Computed values

| Crystal | Space group | Method | Remark | Longitudinal speed of sound in a polycrystal [km/s] | Transverse speed of sound in a polycrystal [km/s] | Elastic Debye temperature [K] |
|---|---|---|---|---|---|---|
| ordered CsBeBr<sub>2.5</sub>Cl<sub>0.5</sub> | No. 8 | PBEsol | - | 2.003 | 1.065 | 111.5 |
| Rh<sub>7</sub>Ta | No. 225 | PET-MAD-S 1.6 (machine-learned potential) | - | 5.671 | 3.183 | 436.7 |
| Mn<sub>5</sub>Sc | No. 216 | PET-OMat-S (machine-learned potential) | not the ground state | 5.344 | 2.615 | 373.5 |
| CaZnSi | Imma | PBEsol | - | 5.677 | 3.405 | 427.2 |
| AlGa3Sb3P | R3m | PBEsol | - | 4.536 | 2.589 | 287.9 |
| ZnNiLa<sub>2</sub>Si<sub>2</sub> | No. 25 | PBEsol | doubtful: it relaxed to a cell whose proportions differ from the given one's by over 8% | 4.844 | 2.596 | 313.8 |
| Sc4Ag4Al3In | Imm2 | PBEsol | doubtful: it relaxed to a cell whose proportions differ from the given one's by over 8% | 5.140 | 2.897 | 360.9 |
| TiRuFeGe | F-43m | PBEsol | - | 6.649 | 3.642 | 518.0 |
| HfScBa<sub>2</sub>O<sub>6</sub> | No. 225 | SevenNet-l3i5 (machine-learned potential) | - | 5.880 | 3.216 | 433.6 |
| SrAgIn | C2/m | PBEsol | - | 3.276 | 1.653 | 184.9 |
| InCuY<sub>2</sub> | No. 225 | PET-OMAD-S (machine-learned potential) | - | 3.935 | 2.014 | 235.3 |
| ordered Pd<sub>5</sub>Zn<sub>0.5</sub>Hg<sub>0.5</sub> | No. 12 | PBEsol | - | 4.558 | 2.059 | 281.5 |
| Zr<sub>3</sub>MgO | No. 221 | LDA | - | 5.420 | 2.287 | 297.6 |
| Zn<sub>3</sub>Co<sub>6</sub>SiGe<sub>2</sub> | No. 65 | PBEsol | doubtful: it relaxed to a cell whose proportions differ from the given one's by over 8% | 5.761 | 2.853 | 426.1 |
| Al5NP4 | Imm2 | PBEsol | - | 8.098 | 4.511 | 570.8 |
| TaV2Mo3 | Cmmm | PBEsol | - | 5.719 | 2.735 | 372.7 |